Compound & Symmetry & Case & Theory & Remark & Result & measured \\
\hline
Hf2Pd & I4/mmm, No. 139 & neutral Pd-on-Hf antisite defect (Pd_Hf), 27-atom cell & r²SCAN & - & density of states within about 0.4 eV of the Fermi energy 0.702 states/eV per atom & - \\
GaAlAs2 & P3m1, No. 156 & (11-20) facet, 12.0 Å film & LDA & - & ionisation energy 5.3 eV & - \\
altaite (lead monotelluride) & - & - & PBEsol & - & unit cell dimension a 6.444 Å; mass per unit volume 8.311 g/cm^3; nearest-neighbor distance averaged over all atoms 3.222 Å; average distance d_avg from Te to the 6 nearest atoms 3.222 Å & a = 6.454 Å (fcc, 298 K), density 8.2 g/cm³ (rock salt, 300 K) \\
scheelite-type lutetium vanadate & - & neutral vanadium monovacancy (v_V), 24-atom cell & PBE & - & net spin magnetisation per cell 5 Bohr magnetons; largest on-site spin moment 0.787 Bohr magnetons & - \\
Ba3B6SnGeO16 & P1, No. 1 & - & PBEsol & - & formation energy -2.5 eV per atom & - \\
Y2ScGaN4 & R3m, No. 160 & neutral Y monovacancy (V_Y) (site 2 of 2), 32-atom cell, from the pure elements & MACE-MPA-0 (machine-learned potential) & - & E_f 6.0 eV & - \\
Ga2AlAs2Sb & P3m1 & - & PBE & doubtful & C44 31.28 GPa; Poisson's ratio (Hill) 0.274; empirical Vickers hardness estimate 4.587 GPa; isotropic aggregate VP 4.562 km/s; S-wave velocity of the polycrystalline material 2.544 km/s; θD from the mean sound velocity 285.3 K & - \\
1T-stannic sulfide & - & - & r2SCAN+D3(BJ) & - & hole effective mass mh* harmonically averaged over directions 0.731 m_e & - \\